Computed values

Compound  Symmetry  Case  Functional  Remark  VBM depth below vacuum [eV]  experiment
In$_2$CS  R3m, no. 160  (11$\bar{2}$0) slab, 7.7 Å thick  r²SCAN  -  5.04  -
germanium (Ge)  -  (001) slab, 5.8 Å layer with hydrogen surface passivation  PBE  -  5.15  -
alpha-cristobalite silica  -  (001) slab, 5.3 Å thick  PBEsol  -  7.93  SiO2 (amorphous): ionisation energy 9.4 eV
Li$_2$AgAlN$_2$  Pmn2$_1$, no. 31  (100) slab, 6.4 Å thick  LDA  doubtful: the cells may differ in a second way, such as a distortion that only some of them made, so their differences needn't come from the stated change  3.17  -
HfSn$_3$S$_8$  -  nanosheet  HSE06@PBE  -  7.37  -
hexagonal lithium antimonide  -  (0001) slab, 12.5 Å thick  RPBE+D3  -  2.94  Li3Sb (α, Na3As type, P63/mmc): ionisation energy 3.9 eV (photoemissive threshold)
ordered Ga$_{0.4}$Al$_{0.6}$As  R3m, no. 160  (11$\bar{2}$0) slab, 6.1 Å thick  PBE  -  5.21  -
zinc silicon phosphide (ZnSiP$_2$)  R3m, no. 160  (11$\bar{2}$0) slab, 3.8 Å thick  PBEsol  -  5.87  -